DFT results

[PBEsol on HSE06 geometries] wurtzite AlN (P63mc), Sc on Al's site next to a vacancy of N, charge -1, spin 1, about Cs symmetry, nucleus: Al with 3 N at 1.92 to 1.94 Å, 2.87 Å from the atom with the most spin, mean of 2 alike: ²⁷Al nuclear quadrupole coupling constant (NQCC) = -2.87 MHz, N↑ − N↓ in the atom's Voronoi cell = 0.234 electrons
[PBEsol on HSE06 geometries] α-Al2O3 (R-3c), Ta on Al's site, charge +1, spin 1/2, about C1 symmetry, nucleus: Al with 6 O at 1.82 to 2.01 Å, 2.87 Å from the atom with the most spin: ²⁷Al nuclear quadrupole coupling constant (NQCC) = -2.53 MHz, N↑ − N↓ in the atom's Voronoi cell = 0.008 electrons